First-principles data

- Mn$_{5}$ZnGa$_{4}$ in No. 123: DFT (r2SCAN) volume per atom 14.1 A^3/atom
- SrCu2GeS4 in P3221: DD-r²SCANH with spin-orbit coupling computed VBM–CBM gap 2.49 eV [lab value: SrCu2GeS4 (trigonal): band gap 2.8 eV]
- CdAl$_{4}$P$_{4}$Se in No. 160: G0W0 from r²SCAN quasi-particle gap from single-shot GW 2.66 eV
- WRu$_{3}$Si$_{2}$ in No. 164: DFT (r2SCAN) magnetic moment per atom 0.00 μB/atom
- Pd$_{2}$Ag in No. 139, (101)-oriented surface: DFT (r2SCAN) γ$_{surf}$ 1.50 J m⁻²
- La$_{2}$ZnO$_{4}$ in No. 62, Fe interstitial: DFT (r2SCAN) (remark: with one Zn atom pushed out of its site) relaxation volume of one Fe interstitial 15.8 Å³
- YNiP in No. 194, (10-14)-oriented surface, treated as non-magnetic: DFT (r2SCAN) WF 3.56 eV
- ScInTe$_{3}$ in No. 36, temperature: 300, doping: 20: r²SCAN with spin-orbit coupling inertial (conductivity) effective mass at 300 K with 10²⁰ electrons/cm³ 0.56 m_0, power factor S²σ at optimal electron doping at 300 K for a relaxation time of 10 fs 12.8 μW/(cm K²), n-type PF_max (best axis, 300 K, τ = 10 fs) 30.2 μW/(cm K²), p-type conductivity mass at 300 K and a doping level of 10²⁰ cm⁻³ 0.56 m_0, p-type power factor maximised over carrier concentration at 300 K for a 10 fs scattering time 2.4 μW/(cm K²), doping-optimized p-type power factor along the most favorable axis at 300 K for a 10 fs scattering time 3.8 μW/(cm K²)
- NaBr in No. 194: TDDFT on the F centre (PBE0, in an embedded cluster) TDDFT ⟨E$_{abs}$⟩ of the F center 2.39 eV, TD-DFT energy of the lowest component of the F-centre absorption band 2.30 eV, splitting of the F-center band components at the TD-DFT level 0.27 eV
- ZnAlAsS in No. 31: r²SCAN+rVV10 computed VBM–CBM gap 1.64 eV
- Ca$_{2}$Sb$_{2}$O$_{7}$ in No. 227: DFT (r2SCAN) mass density 5.23 g/cm³, E$_{compound}$ − E$_{competing}$ phases 27 meV/atom, cohesive energy 4.98 eV per atom
- YCoO$_{3}$ in No. 62: DFT (r2SCAN) modulus of rigidity (G) 108 GPa, E 279 GPa
- double perovskite Sr$_{2}$LaBiO$_{6}$: hybrid DFT (HSE06) computed VBM–CBM gap 3.49 eV
- BaZrTeO$_{6}$ in No. 149: r²SCAN+rVV10 mass density 5.22 g/cm³, E$_{compound}$ − E$_{competing}$ phases 23 meV/atom, cohesive energy 5.67 eV per atom
- K$_{2}$Zn$_{2}$Se$_{3}$ in No. 15: r²SCAN+rVV10 mass density 4.03 g/cm³, E$_{compound}$ − E$_{competing}$ phases 21 meV/atom, cohesive energy 2.99 eV per atom
- GaAlTe$_{3}$ in No. 9: hybrid DFT (HSE06) computed direct band gap 1.84 eV
- ordered Sn$_{0.25}$Ge$_{0.5}$Si$_{0.25}$ in No. 122, As interstitial: a hydrogen-like model (on r²SCAN's band mass) (remark: a hydrogen-like estimate) defect acceptor level above the valence band edge 0.01 eV, ionisation energy of the defect's deepest level with respect to the closer band edge 0.01 eV
- CrO(PO$_{4}$) in No. 85: r²SCAN+rVV10 E$_{exf}$ 24.75 meV/Å^2
- Na$_{6}$MgAl$_{4}$Si$_{13}$O$_{36}$ in No. 5: derived from HSE06, and from the study of self-trapping (r²SCAN, with the carrier's self-interaction removed), with any spin-orbit correction computed energy gap, corrected for any spin-orbit coupling, minus the depth of the self-trapped hole (STH) state measured from the VBM 4.50 eV
- Ti$_{2}$Mn$_{3}$Si in No. 194: DFT (r2SCAN) (remark: the magnetic order is undecided) magnetic moment per atom 0.20 μB/atom
- Ba$_{8}$Pt$_{8}$Te$_{8}$SeO$_{47}$ in No. 1: r²SCANh magnetic moment per atom 0.00 μB/atom
- Na3MoO4 in P2/c: r²SCAN+U volume per atom 11.8 A^3/atom
- Hf$_{5}$NiSn$_{3}$ in No. 193, (11-20)-oriented surface, treated as non-magnetic: DFT (LDA) WF 4.42 eV
- Mo$_{12}$CrSi$_{23}$ in No. 1, (101)-oriented surface: DFT (r2SCAN) γ$_{surf}$ 2.02 J m⁻²